Calculated properties

Q: What does PBEsol on rescaled r²SCAN geometries give for one chlorine atom introduced into the amorphous Ta4N structure (in one cell, at the highest saddle of the easiest endless path, with nearby atoms Ta 2.47, Ta 2.47, Ta 2.49, Ta 2.51, Ta 2.62, Ta 2.98 Å away, without zero-point energy) (remark: not checked against measurements; a most stable site has a host atom moved to another place, and a lower one may have been missed; for H in metallic glasses such barriers are mostly above the measured ones; a learned potential made the glass)?
A: The diffusivity activation energy (E_a) is 2.32 eV.

Task: estimate the r2SCAN result for an extra C atom in amorphous TaN (in one cell, at the highest saddle of the easiest endless path, with nearby atoms N 1.37, Ta 2.04, Ta 2.26, Ta 2.27 Å away, without zero-point energy) (remark: not checked against measurements; a most stable site has a host atom moved to another place, and a lower one may have been missed; an unconverged hop may be higher; for H in metallic glasses such barriers are mostly above the measured ones; a learned potential made the glass).
Answer: diffusivity activation energy (E_a) 4.68 eV

Q: What does r2SCAN give for one carbon atom introduced into the amorphous WN structure (mean over cells, without zero-point energy) (remark: not checked against measurements; a most stable site has a host atom moved to another place, and a lower one may have been missed; a lower path may have been missed; a cell of the glass isn't fully settled; the settled glass's own saddles weren't calculated, which makes the barrier unsure; an unconverged hop may be higher; for H in metallic glasses such barriers are mostly above the measured ones; a learned potential made the glass)?
A: The diffusivity activation energy (E_a) is 3.51 eV.

Q: What does RPBE on rescaled r²SCAN geometries give for one oxygen atom introduced into the amorphous Ta50C25N25 structure (in one cell, at the highest saddle of the easiest endless path, with nearby atoms Ta 1.92, Ta 2.01, Ta 2.09 Å away, without zero-point energy) (remark: not checked against measurements; a saddle's energy may be too low, if the glass itself settled; a most stable site has a host atom moved to another place, and a lower one may have been missed; for H in metallic glasses such barriers are mostly above the measured ones; a learned potential made the glass)?
A: The diffusivity activation energy (E_a) is 2.80 eV.

Task: estimate the PBEsol on rescaled r²SCAN geometries result for one carbon atom introduced into the amorphous MoN structure (in one cell, at the highest saddle of the easiest endless path, with nearby atoms N 1.95, N 1.97, Mo 2.01, Mo 2.10, Mo 2.15 Å away, without zero-point energy) (remark: not checked against measurements; a most stable site has a host atom moved to another place, and a lower one may have been missed; for H in metallic glasses such barriers are mostly above the measured ones; a learned potential made the glass).
Answer: diffusivity activation energy (E_a) 3.27 eV

Task: estimate the r2SCAN result for an extra O atom in amorphous Cu50Zr50 (in one cell, at the highest saddle of the easiest endless path, with nearby atoms Zr 1.98, Zr 2.03, Zr 2.05 Å away, without zero-point energy) (remark: not checked against measurements; a site's energy may be too low, if the glass itself settled; a most stable site has a host atom moved to another place, and a lower one may have been missed; for H in metallic glasses such barriers are mostly above the measured ones; a learned potential made the glass).
Answer: diffusivity activation energy (E_a) 1.98 eV

Q: What does PBEsol on rescaled r²SCAN geometries give for one sulfur atom introduced into the amorphous Ti42Si8N50 structure (mean over cells, without zero-point energy) (remark: not checked against measurements; the glass itself settled at a site, which makes this unsure; a most stable site has a host atom moved to another place, and a lower one may have been missed; a cell of the glass isn't fully settled; the settled glass's own saddles weren't calculated, which makes the barrier unsure; a site's energy may be too low, if the glass itself settled; for H in metallic glasses such barriers are mostly above the measured ones; a learned potential made the glass)?
A: The diffusivity activation energy (E_a) is 3.73 eV.

Task: estimate the PBEsol on rescaled r²SCAN geometries result for an extra B atom in amorphous W2N (mean over cells, without zero-point energy) (remark: not checked against measurements; the glass itself settled at a site, which makes this unsure; a most stable site has a host atom moved to another place, and a lower one may have been missed; a cell of the glass isn't fully settled; the settled glass's own saddles weren't calculated, which makes the barrier unsure; for H in metallic glasses such barriers are mostly above the measured ones; a learned potential made the glass).
Answer: diffusivity activation energy (E_a) 3.04 eV

Task: estimate the RPBE on rescaled r²SCAN geometries result for one sulfur atom introduced into the amorphous Ta36Si14N50 structure (in one cell, at the highest saddle of the easiest endless path, with nearby atoms Si 2.03, Ta 2.34, Ta 2.61, Ta 2.63 Å away, without zero-point energy) (remark: not checked against measurements; a cell of the glass isn't fully settled; the settled glass's own saddles weren't calculated, which makes the barrier unsure; a most stable site has a host atom moved to another place, and a lower one may have been missed; for H in metallic glasses such barriers are mostly above the measured ones; a learned potential made the glass).
Answer: diffusivity activation energy (E_a) 3.49 eV

Q: What does PBEsol on rescaled r²SCAN geometries give for an extra S atom in amorphous Ti37Al27C36 (in one cell, at the highest saddle of the easiest endless path, with nearby atoms Al 2.24, Al 2.25, Al 2.35, Ti 3.14, Ti 3.14, Ti 3.28 Å away, without zero-point energy) (remark: not checked against measurements; a site's energy may be too low, if the glass itself settled; a cell of the glass isn't fully settled; the settled glass's own saddles weren't calculated, which makes the barrier unsure; a most stable site has a host atom moved to another place, and a lower one may have been missed; for H in metallic glasses such barriers are mostly above the measured ones; a learned potential made the glass)?
A: The diffusivity activation energy (E_a) is 2.51 eV.

Q: What does RPBE on rescaled r²SCAN geometries give for one oxygen atom introduced into the amorphous Ti35Si22N43 structure (in one cell, at the highest saddle of the easiest endless path, with nearby atoms Si 1.84, Si 1.85, Ti 2.09 Å away, without zero-point energy) (remark: not checked against measurements; a most stable site has a host atom moved to another place, and a lower one may have been missed; for H in metallic glasses such barriers are mostly above the measured ones; a learned potential made the glass)?
A: The diffusivity activation energy (E_a) is 2.56 eV.